First-principles data

a collision-limit estimate on ωB97M-V//PBE0-D3(BJ) run on gas-phase reaction AlMe2(NHtBu) → AlMe2 + NHtBu (remark: not checked against measurements) finished: maximum possible log10 k∞ at 200 °C, k∞ in s⁻¹ = -28.2, maximum possible log10 k∞ at 300 °C, k∞ in s⁻¹ = -19.8, maximum possible log10 k∞ at 400 °C, k∞ in s⁻¹ = -13.9
ωB97M-V//ωB97X-D3(BJ) run on reaction Ti(O)H⁺(g) → TiO(g) + H⁺(g) (remark: not checked against measurements) finished: D(0 K) = 8.36 eV
HSE run on monoclinic hafnium oxide, interstitial Ir, spin magnetic moments of 1 and 0 μB in charge states +4 and +3, respectively (remark: an unsure charge correction; the host also self-traps holes; such energies were too low in their lab check) finished: vertical excitation energy from the VBM to the defect level, initial charge state +4 = 1.66 eV
r2SCAN-D4//PBE0-D3(BJ) run on gas-phase reaction P(iBu)Cl2 → PCl2 + iBu finished: bond dissociation energy at 298 K (as an enthalpy) = 258.8 kJ/mol
ωB97M-V//r2SCAN+rVV10 run on unpassivated clean InP(110) surface, reaction Zn (adatom) + In (top layer) → Zn (top layer) + In (adatom) (an adatom's exchange into the top layer), 1.47 nm² surface cell (remark: not checked against measurements) finished: forward reaction barrier, Ea,fwd = 1.29 eV, activation energy of the reverse reaction = 1.60 eV
HSE run on wurtzite beryllium oxide [#186], Zr dopant on a Be site finished: d_min(Zr–O), q = +2 = 1.91 angstrom, Δr(Zr) from the lattice site, q = +2 = 0.13 angstrom, d_min(Zr–O), q = +1 = 1.94 angstrom, Δr(Zr) from the lattice site, q = +1 = 0.23 angstrom, d_min(Zr–O), q = 0 = 2.03 angstrom, Δr(Zr) from the lattice site, q = 0 = 0.28 angstrom
r2SCAN+rVV10 run on β-phase Si3N4(0001) with 6.0 OH and 6.0 NH per square nanometre and O2 adsorbed on it, not dissociated, surface concentration 0.67E14 cm-2 (remark: not checked against measurements; the surface is metastable, as it has a lower form) finished: electronic adsorption energy ΔE_ads, exothermic negative = -0.16 eV
B2GP-PLYP-D3(BJ)//ωB97X-D3(BJ) run on the gas-phase dissociative ionization e⁻ + ScCp → Sc + Cp⁺ + 2 e⁻ (remark: not checked against measurements) finished: thermochemical threshold at 0 K = 11.72 eV
RPBE + a Boltzmann size-effect model run on Heusler MgNi2In [#225], grain-boundary-free, perfectly rough surfaces (p = 0), orientationally averaged (remark: not checked against measurements; its bulk resistivity comes from a calculation that missed its lab check) finished: resistivity of a 5 nm wide square wire at 295 K = 23.7 uOhm cm, resistivity of a 10 nm wide square wire at 295 K = 15.6 uOhm cm, resistivity of a 20 nm wide square wire at 295 K = 11.4 uOhm cm, resistivity of a 50 nm wide square wire at 295 K = 8.75 uOhm cm
harmonic transition-state theory on optB88-vdW//rev-vdW-DF2 run on Ru(10-15) surface step *Ru(acac)2 + *O → *Ru(CH3C(O)CHC(CH2)O)(acac) + *OH, acac: acetylacetonate (remark: the same calculation in rev-vdW-DF2 missed its lab check on barriers; the barrier may be too low, as DFT didn't follow the whole path) finished: log10 of the forward rate constant in s⁻¹ at 200 °C, per site at unit coverages = -2.8, log10 of the forward rate constant in s⁻¹ at 300 °C, per site at unit coverages = -0.2, log10 of the forward rate constant in s⁻¹ at 400 °C, per site at unit coverages = 1.7, log10 of the reverse reaction rate per site in s⁻¹ at unit coverages and 300 °C = -2.2
HSE run on bismuth ad-atom on a single freestanding sheet of 2H-phase WSe2 (remark: such sites, shapes and spins missed their lab check) finished: shortest Bi–Se bond length, charge state -1 = 3.47 angstrom, perpendicular height of the Bi atom above the sheet's outermost atomic plane for q = -1 = 2.95 angstrom, Bader charge of Bi for the defect in charge state -1 = -0.18 e
harmonic transition-state theory on rev-vdW-DF2 run on splitting of Mo(C6H6)(CO)3* into Mo(CO)3* and C6H6* on the (110) face of molybdenum with preadsorbed oxygen at 11.4 × 10¹⁴ cm⁻², surface cell area 1.75 nm² (remark: this method missed its lab check on clean surfaces' barriers; the layer has a lower arrangement that the search missed; the surface itself rearranges; the layer rearranges into a higher form than its reference, and a lower one may exist; only an estimate, as no saddle converged) finished: common logarithm of the reaction probability per surface collision from the gas phase at 300 °C, layer blocking not included = -12.9